Computed values

ωB97M-V/SMD//B3LYP-D4 gives the second transition state in the aqueous cleavage of the Si-N bond of Si(NHSiH3)F2-NHSiH3 (a silicon nitride cluster model) by H3PO4 with H3O⁺ (3 further explicit waters, etchant at 1 mol/L, its parts already together, associative path; at this point: Si-N breaks) (remark: the vibrations don't confirm a saddle) an IAO partial charge of the central Si of 2.02 e and an IAO charge on the leaving N of -1.02 e.
HSE06 predicts that a Ga dangling bond (backed by two As and one O) with added OH near the interface of Al2O3 on Ga-terminated GaAs(001) (0.5 Å into GaAs from its cation-terminated (001) underside, which forms interface 2 with Al2O3) (remark: one site in one model; the site was built around H, so may be tight; a lower structure may be missing; not checked against measurements) has a passivation reaction energy (negative if exothermic) exchanging atoms with O2 molecules and H2 molecules at a Fermi level at mid-gap of GaAs of -3.54 eV and a ΔE_pass for H2O → 1/2 H2 passivation (exothermic < 0), EF at midgap of GaAs of -0.93 eV.
r²SCAN+rVV10 predicts that the reaction Al(SCH3)* + F* + CH3SH(g) → Al(SCH3)2* + HF(g) at a top Al atom (originally bonded to 3 O and 3 F) on fluorinated α-phase Al2O3(0001) with 15.3 F per square nanometre (lateral cell area of 1.37 nm²) (remark: not checked against measurements; a state may be metastable) has a reaction energy of the ligand uptake step of 2.01 eV.
r2SCAN predicts that a Ge–B defect pair (Ge_Si–B_Si) in alpha-quartz silicon dioxide (P3221) (spin-polarized, total moment 1 μB at charge state -2 and 0 μB at charge state -3, not the lowest-energy structure but a metastable one at charge state -2) (remark: it has rearranged away from the named sites; one charge is never the lowest (negative U); the pair isn't bound at some charges; an unsure charge correction) has a mass-weighted lattice relaxation ΔQ between the -2 and -3 charge states of 2.68 amu^½ Å and a maximum displacement of any atom between the q = -2 and q = -3 geometries of 0.27 angstrom.
RPBE gives Sb substituting for Cu at the Σ9 (221)[1-10] symmetric tilt grain boundary in fcc Cu (one Sb atom per 0.39 nm² of boundary, pulled along its normal at 0 K with the lateral lattice held, 80-site bicrystal 5.1 Å across at its narrowest with boundaries 12 Å apart, strain counted from the clean bicrystal's length, tension positive) a σn at ε = 0% of -3.5 GPa, a σn at ε = 3% of 1.4 GPa, a σn at ε = 6% of 4.9 GPa, a σn at ε = 9% of 7.3 GPa, a σn at ε = 12% of 9.2 GPa and a σn at ε = 15% of 10.1 GPa.
ωB97X-D3(BJ) predicts that the gas-phase formation of WBr4Cl and SiBrCl3 from WBr5 and SiCl4 via ligand exchange has a Δ‡S at 298 K and 1 bar (doublet PES, referenced to separated reactants) of -187.8 J/(mol K) and a ZPE(TS) − ΣZPE(isolated reactants) for the doublet path of 1.6 kJ mol⁻¹.
HSE06-D3(BJ)//r²SCAN+rVV10 with a ωB97M-V cluster correction predicts that the etch step (*Ge)Ge(OH)3 + H2O(g) → *GeH + Ge(OH)4(g) (H2O breaking the last Ge-Ge back bond; once the site has reacted with 2 H2O) on H/Ge(100)-(2×1) with H-Ge-Ge-H dimers (periodic slab with a lateral area of 1.28 nm²) (remark: r2SCAN+rVV10 missed its lab check on barriers; may include the relief of strain in an etched pit) has a reverse barrier height measured from the adsorbed product state of 1.57 eV.
HSE06 gives a vacancy–Al defect pair (V_O–Al_Ge) in alpha-quartz germanium oxide (charge 0, spin 1/2, about C1 symmetry, nucleus: O with 2 Ge at 1.74 to 1.75 Å, 3.32 Å from the atom with the most spin) an isotropic ¹⁷O HFCC of -7.37 MHz, a ¹⁷O anisotropic HFCC A_aniso (A∥ = A_iso + 2A_aniso) of -0.93 MHz, a ¹⁷O quadrupolar coupling constant CQ of -7.49 MHz, an EFG asymmetry parameter η of 0.63, a Voronoi atomic spin population ρ of 0.013 electrons and an atomic s spin population ρs (PAW sphere) of 0.001 electrons.
HSE06 gives Bi on Y's site in cubic Y2O3 (Ia-3) (charge -3, spin 1/2, on the Y site with 6 O at a mean 2.28 Å, about C1 symmetry, nucleus: O with 3 Y at 2.14 to 2.26 Å, 3.26 Å from the atom with the most spin) (remark: this charge is never the stable one) a ¹⁷O principal hyperfine coupling constant (smallest in magnitude) of -7.40 MHz, an intermediate-magnitude principal value of the ¹⁷O hyperfine tensor of -7.45 MHz, an oxygen-17 hyperfine interaction tensor eigenvalue farthest from zero of -13.2 MHz and an A_iso^core(¹⁷O) of 1.38 MHz.
r2SCAN predicts that an O atom (bonded to 2 Ga and 1 Zn; 1.86 Å from the defect) at interstitial H (charge +1; as a hydroxyl; nearest metals Zn at 2.4 Å, In at 2.5 Å, Zn at 2.5 Å, Ga at 2.6 Å and Zn at 2.7 Å) in a-InGaZnO (In:Ga:Zn = 3:2:1) (remark: such values missed their lab check; a learned potential made the glass) has a ¹⁷O quadrupolar coupling constant C_Q of 4.18 MHz and an EFG asymmetry parameter η of 0.86.
LAK ΔSCF on r²SCAN geometries predicts that an O atom (neighbours Zn at 1.94 Å (which has 4 O), Zn at 1.95 Å (4 O), Zn at 1.96 Å (4 O), Zn at 1.97 Å (4 O); 2.59 Å from the defect) at an O vacancy holding one H (charge +1; as H on metal; the missing O was bonded to 2 In and 2 Zn; nearest metals Zn at 2.2 Å, Zn at 2.3 Å, In at 2.3 Å, In at 2.6 Å and In at 3.0 Å) in amorphous In-Zn oxide (In:Zn = 2:1) (remark: not checked against measurements; a learned potential made the glass; without the cell's charged background, about 0.2 eV higher per unit of positive charge) has an O 1s XPS binding energy shift vs. the mean over O atoms in the defect-free film of 0.52 eV.
PBEsol on HSE06 geometries gives W on Hf's site next to Y on Hf's site in monoclinic HfO2 (P21/c) (charge 0, spin 1/2, about C1 symmetry, nucleus: Hf with 7 O at 2.04 to 2.33 Å, 3.42 Å from the atom with the most spin) (remark: hardly checked against measurements for such a metal; the isotropic part lacks core polarization) an A_iso(¹⁷⁷Hf) of 7.06 MHz and a ¹⁷⁷Hf anisotropic hyperfine parameter b (A∥ = a + 2b) of 0.94 MHz.
HSE06 gives an N dangling bond (backed by two Si) with O in place of the N near the interface of Si2N2O on Si(001) (d_int = 4.6 Å (in a-Si2N2O, from interface #1)) (remark: one site in one model) a net spin magnetic moment in charge state 0 of 0.00 Bohr magnetons, a shortest interatomic distance from the O atom to a bonded neighbour, Si, charge state 0 of 1.654 angstrom and an IAO atomic charge of O for the defect in charge state 0 of -0.89 e.
r²SCAN+rVV10 predicts that Ti(OiPr)4 adsorbed on bare GaAs(110) (undissociated, 0.55 molecules/nm²) has a deformation energy of the surface of 0.53 eV, an adsorbate deformation energy of 0.81 eV, an interaction energy of the deformed adsorbate and surface of -3.25 eV and an Ec^nl contribution to E_ads of -0.87 eV.
HSE06-D3(BJ)//r²SCAN+rVV10 predicts that the etch step *Ta + *OH + HF(g) → *Ta-F + H2O(g) (HF turning OH into H2O) on amorphous Ta2O5 with a surface OH density of 4.7 nm⁻² (Ta site with six starting O neighbours at 1.90, 1.90, 1.90, 2.04, 2.09, 2.10 Å, cell area 1.27 nm²) (remark: not checked against measurements; a higher saddle may lie on the way; one patch of a glass that a learned potential made; the saddle covers only a later part of the step; the saddle covers only part of the step; the surface is metastable, as it has a lower form) has a reverse barrier height measured from the adsorbed product state of 0.31 eV.
rev-vdW-DF2 gives SiH4 on F/Ir(211) at an F precoverage of 12.8 atoms/nm² (simulation cell of 1.09 nm² in the surface plane) (remark: the layer rearranges into a higher form than its reference, and a lower one may exist; a pose with a barely broken bond is lower; an adsorbed state may be short-lived; it may split as it lands) a nearest surface Ir distance from adsorbate Si of 2.42 angstrom, a nearest surface Ir distance from adsorbate H of 1.64 angstrom and a r_max(Si–H), adsorbate-internal bonds of 1.89 angstrom.
r²SCAN + one-dimensional multiphonon theory with HSE06 coupling gives Al on Si's site next to C on Si's site in β-Si3N4 (P63/m) (net spin 2 μB at charge +1 and 1 μB at charge 0) (remark: the same atoms are lower as another defect; one charge would lose its carrier to a band; from an extrapolated curve; such values missed their lab check badly, and real capture can be far faster) a hole capture cross section by direct multiphonon emission at 300 K for the defect in charge state 0 of 7.2e-22 cm².
RPBE ΔSCF on r²SCAN+rVV10 geometries gives an I atom (bonded to 4 Ta of the surface; one of 2 alike) of reacted SiH2I2 (split into SiH (on Ta), H (on Ta) and 2 × I (on Ta)) on clean Ta(110) (adsorption density 0.81 nm⁻²) (remark: its lab check passed, but had no case like this; other products may be lower) an EB(I 3d5/2) (EF = 0, calibrated to one experimental line) of 620.46 eV.
PBEsol ΔSCF on r²SCAN+rVV10 geometries gives a surface Pd atom (bonded to 9 Pd, and to N of the adsorbate; 0.1 Å above the adsorbate-free surface's top heavy atom; one of 2 alike) beside the adsorbed product of the step N2H4 → NHNH2* + H* (N2H4 dissociates at a bond to H) on bare Pd(111) (coverage 0.95 per nm²) (remark: the product may have lower forms) an EB(Pd 3d5/2) (EF = 0, calibrated to one experimental line) of 335.51 eV and a XPS chemical shift of Pd 3d5/2 from the substrate component of 0.42 eV.
a mean-field microkinetic model on optB88-vdW//rev-vdW-DF2 (worse than guessing on published processes) gives thermal ALD of CuAl2 on Al/Cu-terminated θ-CuAl2(101) from Cu(P(CH3)3)Cp, then Al(CH3)3, then H2 (doses: 10 Pa for 2 s then 100 Pa for 10 s then 100 Pa for 10 s, with 5 s purges) (remark: this model missed its lab check; the precursor already loosens a ligand as it lands; the model has no sink for the precursor's carbon, so any that stays limits growth; saturation is unsure, as dense layers rebuild the surface; self-limited growth, off the film's composition, with solid C favoured) a net Al GPC at 200 °C of 0.15 atoms/nm², a net Cu GPC at 200 °C of 4.7 atoms/nm², a net Al GPC at 300 °C of 0.31 atoms/nm² and a net Cu GPC at 300 °C of 5.1 atoms/nm².
PBEsol predicts that a 3-atom Sb cluster on 4H-SiC(0001), with one H on each top Si atom (lowest form found, unreacted with the surface) (remark: the same calculation in r2SCAN+rVV10 missed its lab check; rests on an intact structure that is metastable against reacting with the surface) has a per-atom dissociation energy of the supported cluster into isolated adatoms of 2.02 eV and an energy to remove one atom from the cluster as an isolated adatom of 2.63 eV.
ωB97X-D3(BJ) gives the reactant complex of the gas-phase ligand exchange Ir(EtCp)(cod) + AlCl3 → Ir(cod)Cl + Al(EtCp)Cl2 (singlet; cod: 1,5-cyclooctadiene) an Al–C distance (bond formed in the reaction) of 4.61 angstrom and an Al-C MBO (bond formed on reaction) of 0.00.
HSE06 predicts that an O–Pt defect pair (O_i–Pt_Si) in silicon (Si) (lowest-energy structure taken separately for each charge) has an acceptor ionization energy (0/-) of 0.95 eV, a rate of change with pressure of ET − EV for the (0/-1) level of 4 meV/GPa and a pressure coefficient of the (0/-1) transition level relative to the conduction band, as depth below the CBM of -21 meV/GPa.
PBE0-D3(BJ)//ωB97X-D3(BJ) gives the gas-phase protolysis Ru(C2H5)Cp(CO)2 + HBr → RuCpBr(CO)2 + C2H6 (remark: the same calculation in ωB97M-V missed its lab check on activation energies) a relative enthalpy ΔH of the singlet TS in step 2 of 2 at 298 K (separated reactants as zero) of 39.7 kJ mol⁻¹.